DFT results

B6CaFe2 in No. 71 / r²SCAN / nearest-neighbour B–B distance 1.73 angstrom / nearest-neighbour bond length d(Fe–B) 2.07 angstrom / nearest-neighbour bond length d(Ca–B) 2.76 angstrom
F6Mn4O in No. 137 / r²SCAN+U / nearest-neighbour bond length d(Mn–O) 2.05 angstrom / nearest-neighbour bond length d(Mn–F) 2.13 angstrom
AgGeLa2Se5 in No. 36 / r²SCAN+rVV10 / nearest-neighbour bond length d(Ge–Se) 2.43 angstrom / nearest-neighbour bond length d(Ag–Se) 2.63 angstrom / nearest-neighbour bond length d(La–Se) 2.99 angstrom
CsCl-type InRh / r²SCAN / nearest-neighbour bond length d(Rh–In) 2.77 angstrom